| crystal | space group | case | theory | remark | result |
|---|---|---|---|---|---|
| Σ17 (223)[1-10] symmetric tilt grain boundary in fluorite NiSi2 | - | - | DFT (PBEsol) | not checked against measurements; a lower structure may exist; may depend on the cell's size | grain boundary formation energy 0.890 J/m^2 |
| gaseous Se(SiH3)Cl | - | - | PBE0-D3(BJ) | - | Se-L bond length (L bound through Si) 2.283 Å; Se-L bond length (L bound through Cl) 2.173 Å; intrinsic atomic orbital charge on the central Se 0.02 e; Bader charge of the central Se atom -0.30 e |
| ScSi | Cmcm | Sc vacancy | LAK + defect scattering theory | not checked against measurements | average residual resistivity per at.% over crystal directions, dilute limit 40.3 μΩ cm per at.% |
| bare Mo(110) | - | reaction MoCl5 → MoCl5* (between the inhibitors) at a full inhibitor layer of butanethiol (bound by BuSH → C4H9S* + ½ H2; 5.9 per nm²), less one molecule per cell,, 1.54 nm² cell, gas at 10 Pa | transition-state theory on r2SCAN+rVV10 | not checked against measurements; from a constrained structure, not a true saddle; the adsorbed precursor is ionized, so this holds only at about one per cell; the inhibitors move aside, over an unknown barrier; the top may be a constrained point on the way into the layer; with estimated vibrations | base-10 logarithm of the per-site net rate in s⁻¹ at 250 °C, assuming no competing reactions 4.1; base-10 logarithm of the per-site net rate in s⁻¹ at 400 °C, assuming no competing reactions 4.1; base-10 logarithm of the per-site net rate in s⁻¹ at 550 °C, assuming no competing reactions 4.0 |
| one K atom on free-standing monolayer 1T-SnS2 with two S vacancies, one in each face and as close as they can be | - | at the transition state for passing through | r2SCAN+rVV10 | the highest hop lies on one face, not in the crossing | sheet distortion energy (E_dist) 1.66 eV |
| (101) surface of α-cristobalite SiO2 with a single-silanol density of 4.9 nm⁻² | - | etch step (*O)3Si(CF3) + HCl(g) → (*O)2SiCl(CF3) + *OH (HCl breaking the Si-O back bond), 1.63 nm² cell | HSE06-D3(BJ)//r2SCAN+rVV10 | not checked against measurements | E_ads of the reactant (negative if bound) -0.40 eV; energy change on forming the product from the separated reactants 0.29 eV; reaction energy from separated reactants to product at the most favorable site found 0.12 eV |
| amorphous HfO2 with 6.7 OH per nm² | - | N,N-dimethylaniline adsorbed, 1.19 nm² cell, gas at 10 Pa | transition-state theory on optB88-vdW//r2SCAN+rVV10 | not checked against measurements; one patch of a glass that a learned potential made | log10 of the equilibrium fractional coverage by the intact molecule at 250 °C, ignoring reactions -3.5 |
| Cu2GeLi | Fm-3m, #225 | r2SCAN structure | hybrid DFT (HSE06) | - | average Fermi velocity 13.2 ×10⁵ m/s |
| HfO4Zr | Pc, #7 | N atom occupying an O lattice site, polar orthorhombic phase, Hf and Zr in alternate (001) planes, charge 0, spin 1/2, on the O site with 2 Hf and 1 Zr at a mean 2.11 Å, about C1 symmetry, nucleus: O with 2 Hf at 2.04 to 2.16 Å and 1 Zr at 2.15 Å, 2.67 Å from the atom with the most spin | r2SCAN on HSE06 geometries | this charge is never the stable one | electric quadrupole interaction constant eQV_zz/h of O-17 1.57 MHz; N↑ − N↓ in the atom's Voronoi cell 0.049 electrons |
| beta-Si3N4 | P63/m | Pd on Si's site, net spin 3 μB at charge -1 and 2 μB at charge -2 | DD-r2SCAN | the spin is unsure | (-/2-) level relative to the valence band maximum 3.16 eV; (-/2-) level's depth below the conduction band minimum 3.79 eV |
| amorphous oxide with a metal composition of In:Ga:Zn = 1:4:1 | - | O atom (bonded to 3 Ga; 3.36 Å from the defect) at an O vacancy holding one H (charge -1; as H on metal; the missing O was bonded to 1 In and 2 Ga; nearest metals Ga at 1.5 Å, In at 1.6 Å, Ga at 2.3 Å, Ga at 3.3 Å and Zn at 3.6 Å) | DFT (r2SCAN) | such values missed their lab check; a learned potential made the glass; metals trap two of the electrons, and in HSE06 such forms are almost never as stable as charge +1 | ¹⁷O QCC (C_Q) 5.43 MHz; EFG tensor asymmetry 0.30 |
| ligand exchange [Mo(H2O)6]³⁺ + F⁻ → [MoF(H2O)5]²⁺ + H2O in water | - | - | PBE0-D3(BJ)/SMD//B3LYP-D4 with 12 explicit outer waters | the same calculation in ωB97M-V/SMD missed its lab check; the method's mean absolute error on like measurements is 2.2 log units | binding constant expressed as log10 K at 25 °C 4.4 |
| gas-phase reaction GeF2 → GeF + F | - | - | a collision-limit estimate on r2SCAN-D4//PBE0-D3(BJ) | not checked against measurements | log10(k∞,max/s⁻¹) at 200 °C -44.4; log10(k∞,max/s⁻¹) at 300 °C -33.8; log10(k∞,max/s⁻¹) at 400 °C -26.3 |
| free-standing 2H-MoTe2 monolayer with Se at the Te site | - | - | dielectric-dependent range-separated hybrid r2SCAN | the defect holds the carrier little better than the perfect sheet does; such values missed their lab check | (0/-) level relative to the valence band maximum 1.89 eV; (0/-) level's depth below the conduction band minimum 0.01 eV; Fermi-level position of the 0/-1 charge-state transition, with the vacuum level as zero -3.51 eV |
| amorphous In-Zn oxide (In:Zn = 1:2) | - | In atom (bonded to 5 O; to 6 O without the defect; 2.84 Å from the defect) at an O vacancy (charge +2; the missing O was bonded to 4 In; nearest metals In at 2.1 Å, In at 2.2 Å, In at 2.4 Å, In at 2.8 Å and Zn at 3.0 Å) | DFT (r2SCAN) | not checked against measurements; a learned potential made the glass; includes a lasting rearrangement of the glass; without the cell's charged background, about 0.2 eV higher per unit of positive charge; with the core hole its sign may differ | initial-state ΔBE(In 1s) vs. the In mean in the defect-free film 0.02 eV; initial-state In 1s core-level binding energy shift relative to the same atom in the defect-free structure -0.13 eV |
| Pt(111)/wz-Al0.67Sc0.33N(0001)/Pt(111) heterostructure under short-circuit conditions | - | 8 cation planes thick, ordered alloy with zigzag chains of the rarer cation, fcc Pt strained to fit the film, abrupt single-domain model, with 1/3 N removed for each outermost cation at its top interface, polarized away from the top interface, planes counted from the interface that the polarization points away from | r2SCAN+rVV10 | not checked against measurements | mean QTAIM charge of the cations in cation plane 1 2.16 e; mean QTAIM charge of the cations in cation plane 2 2.23 e; mean QTAIM charge of the cations in cation plane 3 2.23 e; mean QTAIM charge of the cations in cation plane 4 2.22 e; mean QTAIM charge of the cations in cation plane 5 2.23 e; mean QTAIM charge of the cations in cation plane 6 2.23 e |